Calculated properties

According to r2SCAN+rVV10, V substituting for Ge in GeS2 (I-42d) (1 in 16) has a substitutional energy of -1.09 eV. According to HISS, a W atom occupying a U lattice site in Ba2UMnO6 (Fm-3m) (1 in every 4 substituted) (remark: doubtful) has a calculated largest Eg near the Fermi energy of 2.107 eV. At the r2SCAN level, a neutral vacant S site (site 2 of 4) in Mg3Pb4S7 (R-3m) (42-site supercell, all Δμ = 0 relative to the elemental phases) shows a formation energy E_f of 2.03 eV. According to PBEsol, ZnCdV2O7 (C2) has a density of 4.566 g/cm^3, a mean nearest-neighbour distance of 1.786 Å, a unit cell dimension a of 6.769 Å, a cell parameter along the b axis of 8.719 Å, a c-axis lattice parameter of 4.953 Å and an angle between the a and c axes of the conventional cell of 103.0 °. At the r2SCAN+D4+SOC level, Rb3K2CuP2 (R-3m) (remark: doubtful) shows a hole effective mass mh* harmonically averaged over directions of 1.562 mₑ. At the MGGAC level, the Ca2MoO5 (100) surface (C2) (slab thickness = 8.6 Å) shows an electron affinity of 2.21 eV. At the optB88-vdW level, Sc substituting for Ca in 6R-CaSi2 (R-3m) (1 in 8) shows a density of electronic states g(E) within roughly 0.4 eV on either side of the Fermi level of 0.265 states/eV per atom. According to TM, a Pt atom occupying a Co lattice site (site 1 of 4) in Co7Ge4 (P-6m2) (1 in every 21 substituted) has a density of electronic states g(E) within roughly 0.4 eV on either side of the Fermi level of 0.995 states/eV per atom, a spin polarization P close to the Fermi level of -33.54 %, a net μ_spin per cell of 12.57 μB and a maximum local spin moment of 1.160 μB. At the SevenNet-l3i5 (machine-learned potential) level, Ti2VFe (P4/mmm) shows a formation energy from the elements of -0.26 eV/atom. At the r2SCAN level, a neutral vacant Sb site (site 6 of 7) in InGa5AlSb7 (Cm) (calculated in a cell of 28 atoms) shows an average outward breathing displacement of the defect's nearest neighbours of -0.379 Å and a greatest distance moved by any host atom of 1.140 Å. According to PBEsol, the MnFe2PdNi2 (110) surface (P4/mmm) (slab thickness = 7.4 Å) has a surface energy per unit area of 2.29 J m⁻². According to PET-OMAD-S (machine-learned potential), a neutral vacant N site in LaRuNAs (P4/nmm) (32-site supercell, all Δμ = 0 relative to the elemental phases) has a formation energy E_f of 0.34 eV. At the BEEF-vdW level, a neutral Pt-on-Cu antisite (site 5 of 5) in Pt4NiCu11 (Fmmm) (32-atom cell) shows a density of electronic states g(E) within roughly 0.4 eV on either side of the Fermi level of 0.666 states/eV per atom. At the r2SCAN level, Ta4AuC3 (P63/mmc) shows a density of electronic states g(E) within roughly 0.4 eV on either side of the Fermi level of 0.375 states/eV per atom. At the PBEsol level, Ti2PdN (P63/mmc) shows a formation energy from the elements of -1.26 eV/atom. At the r2SCAN level, K2Na2PdPtAs4 (C2/m) shows a formation energy from the elements of -0.62 eV/atom. At the r2SCAN level, A15 Nb3Ga shows a density of electronic states g(E) within roughly 0.4 eV on either side of the Fermi level of 1.186 states/eV per atom. According to PBEsol, a Zr atom occupying a vanadium lattice site in V2CrB6 (P6/mmm) (1 in every 12 substituted) has a substitutional energy of 0.34 eV. According to PBEsol, the (001) surface of Gd2Te3 (Pnma) (11.6 Å film) has a mean nearest-neighbour distance of 2.993 Å, a film thickness (nucleus to nucleus) of 10.77 Å and a shortest nearest-neighbor distance of 2.889 Å. At the BEEF-vdW level, the Sn6S2SeTe3 (010) surface (C2/m) (slab thickness = 6.4 Å) shows a vacuum work function of 4.38 eV. At the r2SCAN+rVV10 level, a neutral vacant Fe site in MnFeBr4 (R-3m) (calculated in a cell of 24 atoms) shows an average outward breathing displacement of the defect's nearest neighbours of 0.048 Å and a greatest distance moved by any host atom of 0.112 Å. According to r2SCAN, an Al atom occupying a Sn lattice site (next to 3 Se and 3 Te) in Pb5Sn2Se2Te5 (Cm) (1 in every 6 substituted) has a unit cell dimension a of 7.796 Å, a cell parameter along the b axis of 4.507 Å, a c-axis lattice parameter of 25.83 Å, a mean distance between the dopant and its 6 nearest neighbours of 2.859 Å and a volume change per atom of -0.896 %. According to r2SCAN, a neutral vacant Au site (9-fold site) in Au2Al (Cmc21) (calculated in a cell of 36 atoms) has a density of electronic states g(E) within roughly 0.4 eV on either side of the Fermi level of 0.278 states/eV per atom. According to MACE-MPA-0 (machine-learned potential), an In atom occupying an Al lattice site in Mo3Co3Al2 (R32) (1 in every 8 substituted) has a substitutional energy of 1.13 eV.